Task: estimate the r2SCAN+rVV10 result for BaCu2SiTe2Se2 (P3121).
Answer: compression modulus 49 GPa

Task: estimate the r²SCAN result for CaIr2P2 (P3221).
Answer: compression modulus 149 GPa

Q: What does r²SCAN give for LaAcAl2O6 (Fm-3m)?
A: The compression modulus is 207 GPa.

Q: What does r²SCAN give for CsPt2CuSi (I-4m2)?
A: The compression modulus is 28 GPa.

Task: estimate the GGA-PBEsol result for Ta4C2As (P63/mmc).
Answer: compression modulus 252 GPa

Task: estimate the r2SCAN+rVV10 result for Na2(BH4)Br (I41/a).
Answer: compression modulus 24 GPa

Q: What does r²SCAN give for HfWNi6 (P63/mmc)?
A: The compression modulus is 233 GPa.

Task: estimate the r²SCAN result for Sc3Zr4N8 (C2/m).
Answer: compression modulus 204 GPa

Task: estimate the r²SCAN result for NdRuSi2 (P21/m).
Answer: compression modulus 133 GPa

Task: estimate the r²SCAN result for Ti2GeN (P63/mmc).
Answer: compression modulus 180 GPa

Task: estimate the r2SCAN+rVV10 result for AgMg3GaTe5 (P21).
Answer: compression modulus 42 GPa

Task: estimate the r2SCAN+rVV10 result for Ge5O(AsO4)6 (R-3).
Answer: compression modulus 65 GPa